Computed values

DFT-r2SCAN gives the 119Sn Mössbauer parameters of Sn$_2$Ti$_4$C (No. 139) an isomer shift against CaSnO3 or SnO2 (Sn) of 1.75 mm/s, a quadrupole splitting (Sn) of 0.21 mm/s, a field gradient Vzz (Sn) of -2.56 ×10²¹ V/m² and a field gradient's asymmetry (Sn) of 0.00.

DFT-r2SCAN gives the 119Sn Mössbauer spectrum of Sc3Co2IrSn3 (P-62m) an isomer shift against CaSnO3 or SnO2 (Sn) of 1.59 mm/s, a quadrupole splitting (Sn) of -1.00 mm/s and a field gradient Vzz (Sn) of 11.7 ×10²¹ V/m².

DFT-r2SCAN gives the 119Sn Mössbauer parameters of SnFeMg$_{30}$O$_{32}$ (No. 123) an isomer shift against CaSnO3 or SnO2 (Sn) of 4.21 mm/s and a quadrupole splitting (Sn) of 0.00 mm/s.

DFT-r2SCAN predicts that the 119Sn Mössbauer parameters of Sn$_2$NiFeTa$_2$ (No. 122) has an isomer shift against CaSnO3 or SnO2 (Sn) of 1.37 mm/s, a quadrupole splitting (Sn) of 0.26 mm/s, a field gradient Vzz (Sn) of -2.76 ×10²¹ V/m² and a field gradient's asymmetry (Sn) of 0.90.

DFT-r2SCAN gives the 119Sn Mössbauer spectrum of Sr2Be2SnO6 (R-3m) an isomer shift against CaSnO3 or SnO2 (Sn) of -0.03 mm/s, a quadrupole splitting (Sn) of 0.26 mm/s, a field gradient Vzz (Sn) of -3.18 ×10²¹ V/m² and a field gradient's asymmetry (Sn) of 0.00.

DFT-r2SCAN predicts that the 119Sn Mössbauer spectrum of HoCoSn (Pnma) has an isomer shift against CaSnO3 or SnO2 (Sn) of 1.61 mm/s, a quadrupole splitting (Sn) of -0.48 mm/s, a field gradient Vzz (Sn) of 5.53 ×10²¹ V/m² and a field gradient's asymmetry (Sn) of 0.57.

DFT-r2SCAN predicts that the 119Sn Mössbauer parameters of Sn$_2$Zr$_6$C (No. 225) has an isomer shift against CaSnO3 or SnO2 (Sn) of 1.47 mm/s and a quadrupole splitting (Sn) of 0.00 mm/s.

DFT-r2SCAN predicts that the 119Sn Mössbauer parameters of SnGa$_6$La$_2$ (No. 164) has an isomer shift against CaSnO3 or SnO2 (Sn) of 1.90 mm/s, a quadrupole splitting (Sn) of 0.06 mm/s, a field gradient Vzz (Sn) of -0.73 ×10²¹ V/m² and a field gradient's asymmetry (Sn) of 0.00.

r²SCAN+rVV10 predicts that the 119Sn Mössbauer parameters of BiSnY (No. 63) has an isomer shift against CaSnO3 or SnO2 (Sn) of 2.13 mm/s, a quadrupole splitting (Sn) of 1.45 mm/s, a field gradient Vzz (Sn) of -15.6 ×10²¹ V/m² and a field gradient's asymmetry (Sn) of 0.88.

r²SCAN+rVV10 gives the 119Sn Mössbauer parameters of C$_{11}$H$_{19}$Cl$_4$N$_3$O$_2$Sn (No. 2) an isomer shift against CaSnO3 or SnO2 (Sn) of 0.56 mm/s, a quadrupole splitting (Sn) of -0.22 mm/s, a field gradient Vzz (Sn) of 2.65 ×10²¹ V/m² and a field gradient's asymmetry (Sn) of 0.06.

DFT-r2SCAN gives the 119Sn Mössbauer parameters of SnNiSb (No. 31) an isomer shift against CaSnO3 or SnO2 (Sn) of 2.24 mm/s, a quadrupole splitting (Sn) of 1.08 mm/s, a field gradient Vzz (Sn) of -13.0 ×10²¹ V/m² and a field gradient's asymmetry (Sn) of 0.11.

r²SCAN+rVV10 gives Sn-119 Mossbauer data on K2PbSnS4 (Pmn21, no. 31) an isomer shift against CaSnO3 or SnO2 (Sn) of 1.30 mm/s, a quadrupole splitting (Sn) of -0.54 mm/s, a field gradient Vzz (Sn) of 6.18 ×10²¹ V/m² and a field gradient's asymmetry (Sn) of 0.55.

r²SCAN+rVV10 predicts that the 119Sn Mössbauer parameters of SnSb$_3$ (No. 25) has an isomer shift against CaSnO3 or SnO2 (Sn) of 2.53 mm/s, a quadrupole splitting (Sn) of -0.22 mm/s, a field gradient Vzz (Sn) of 2.64 ×10²¹ V/m² and a field gradient's asymmetry (Sn) of 0.00.

DFT-r2SCAN gives the 119Sn Mössbauer spectrum of Pt6CuSn (P4/mmm) an isomer shift against CaSnO3 or SnO2 (Sn) of 1.33 mm/s, a quadrupole splitting (Sn) of -0.05 mm/s, a field gradient Vzz (Sn) of 0.56 ×10²¹ V/m² and a field gradient's asymmetry (Sn) of 0.00.

DFT-r2SCAN gives the 119Sn Mössbauer parameters of Sn$_2$NiMg (No. 65) an isomer shift against CaSnO3 or SnO2 (Sn) of 1.97 mm/s, a quadrupole splitting (Sn) of 1.01 mm/s, a field gradient Vzz (Sn) of -12.1 ×10²¹ V/m² and a field gradient's asymmetry (Sn) of 0.13.

r²SCAN+rVV10 gives the 119Sn Mössbauer parameters of SnIn$_6$I$_8$ (No. 148) an isomer shift against CaSnO3 or SnO2 (Sn) of 3.98 mm/s, a quadrupole splitting (Sn) of -0.09 mm/s, a field gradient Vzz (Sn) of 1.08 ×10²¹ V/m² and a field gradient's asymmetry (Sn) of 0.00.

DFT-r2SCAN gives the 119Sn Mössbauer parameters of SnRu$_5$Ta$_2$B$_2$ (No. 127) an isomer shift against CaSnO3 or SnO2 (Sn) of 1.23 mm/s, a quadrupole splitting (Sn) of -0.68 mm/s, a field gradient Vzz (Sn) of 8.15 ×10²¹ V/m² and a field gradient's asymmetry (Sn) of 0.00.

DFT-r2SCAN predicts that the 119Sn Mössbauer parameters of SnRhF$_6$ (No. 2) has an isomer shift against CaSnO3 or SnO2 (Sn) of -0.19 mm/s, a quadrupole splitting (Sn) of 0.87 mm/s, a field gradient Vzz (Sn) of -10.4 ×10²¹ V/m² and a field gradient's asymmetry (Sn) of 0.08.

DFT-r2SCAN gives the 119Sn Mössbauer parameters of SnGa$_2$Au$_2$Sr (No. 164) an isomer shift against CaSnO3 or SnO2 (Sn) of 2.45 mm/s.

DFT-r2SCAN predicts that the 119Sn Mössbauer parameters of Sn$_2$Rh$_4$Ca$_3$ (No. 12) has an isomer shift against CaSnO3 or SnO2 (Sn) of 1.69 mm/s, a quadrupole splitting (Sn) of -1.75 mm/s, a field gradient Vzz (Sn) of 20.8 ×10²¹ V/m² and a field gradient's asymmetry (Sn) of 0.30.

DFT-r2SCAN gives the 119Sn Mössbauer parameters of SnSrBa (No. 62) an isomer shift against CaSnO3 or SnO2 (Sn) of 1.84 mm/s, a quadrupole splitting (Sn) of 0.14 mm/s, a field gradient Vzz (Sn) of -1.52 ×10²¹ V/m² and a field gradient's asymmetry (Sn) of 0.90.

r²SCAN+rVV10 predicts that the 119Sn Mössbauer parameters of C$_{36}$H$_{36}$Fe$_2$O$_2$S$_2$Sn (No. 1) has an isomer shift against CaSnO3 or SnO2 (Sn) of 1.16 mm/s, a quadrupole splitting (Sn) of -1.16 mm/s, a field gradient Vzz (Sn) of 12.6 ×10²¹ V/m² and a field gradient's asymmetry (Sn) of 0.83.

DFT-r2SCAN predicts that the 119Sn Mössbauer spectrum of Ti4ZnSn (Pmmn) has an isomer shift against CaSnO3 or SnO2 (Sn) of 1.60 mm/s, a quadrupole splitting (Sn) of -0.95 mm/s, a field gradient Vzz (Sn) of 10.5 ×10²¹ V/m² and a field gradient's asymmetry (Sn) of 0.74.

DFT-r2SCAN gives the 119Sn Mössbauer parameters of Sn$_3$Ga$_2$ (No. 167) an isomer shift against CaSnO3 or SnO2 (Sn) of 2.79 mm/s, a quadrupole splitting (Sn) of -0.57 mm/s, a field gradient Vzz (Sn) of 6.63 ×10²¹ V/m² and a field gradient's asymmetry (Sn) of 0.52.

DFT-r2SCAN predicts that the 119Sn Mössbauer spectrum of TmRhSn (P-62m) has an isomer shift against CaSnO3 or SnO2 (Sn) of 1.67 mm/s, a quadrupole splitting (Sn) of 0.87 mm/s, a field gradient Vzz (Sn) of -9.35 ×10²¹ V/m² and a field gradient's asymmetry (Sn) of 0.87.

r²SCAN+rVV10 predicts that the 119Sn Mössbauer spectrum of SnS (Fddd) has an isomer shift against CaSnO3 or SnO2 (Sn) of 3.52 mm/s, a quadrupole splitting (Sn) of 1.08 mm/s, a field gradient Vzz (Sn) of -12.5 ×10²¹ V/m² and a field gradient's asymmetry (Sn) of 0.52.

DFT-r2SCAN gives the 119Sn Mössbauer parameters of Sn$_3$PdRh$_2$Mg$_3$ (No. 189) an isomer shift against CaSnO3 or SnO2 (Sn) of 1.73 mm/s, a quadrupole splitting (Sn) of -0.84 mm/s, a field gradient Vzz (Sn) of 9.92 ×10²¹ V/m² and a field gradient's asymmetry (Sn) of 0.41.

DFT-r2SCAN predicts that the 119Sn Mössbauer spectrum of YNi4Sn (Cmmm) has an isomer shift against CaSnO3 or SnO2 (Sn) of 1.49 mm/s, a quadrupole splitting (Sn) of 0.68 mm/s, a field gradient Vzz (Sn) of -8.18 ×10²¹ V/m² and a field gradient's asymmetry (Sn) of 0.16.

r²SCAN+rVV10 predicts that the 119Sn Mössbauer parameters of SnLa$_6$P$_2$Te$_3$ (No. 12) has an isomer shift against CaSnO3 or SnO2 (Sn) of 2.01 mm/s, a quadrupole splitting (Sn) of -0.14 mm/s, a field gradient Vzz (Sn) of 1.67 ×10²¹ V/m² and a field gradient's asymmetry (Sn) of 0.36.

DFT-r2SCAN gives the 119Sn Mössbauer parameters of SnPtSc (No. 189) an isomer shift against CaSnO3 or SnO2 (Sn) of 1.56 mm/s, a quadrupole splitting (Sn) of 0.71 mm/s, a field gradient Vzz (Sn) of -8.12 ×10²¹ V/m² and a field gradient's asymmetry (Sn) of 0.54.

DFT-r2SCAN gives the 119Sn Mössbauer parameters of Sn$_3$Pt$_2$RhY$_3$ (No. 189) an isomer shift against CaSnO3 or SnO2 (Sn) of 1.64 mm/s, a quadrupole splitting (Sn) of -0.38 mm/s, a field gradient Vzz (Sn) of 4.55 ×10²¹ V/m² and a field gradient's asymmetry (Sn) of 0.30.

DFT-r2SCAN predicts that the 119Sn Mössbauer parameters of Sn$_2$Ti$_8$Te (No. 12) has an isomer shift against CaSnO3 or SnO2 (Sn) of 1.57 mm/s, a quadrupole splitting (Sn) of -0.27 mm/s, a field gradient Vzz (Sn) of 3.26 ×10²¹ V/m² and a field gradient's asymmetry (Sn) of 0.18.